Simulation summary

r2SCAN+D3(BJ) gives ZrSeTe (space group P3m1) an E_f of -1.32 eV/atom. DFT-PBEsol gives PbLaAlS4 (space group P21/m) an E_f of -1.30 eV/atom.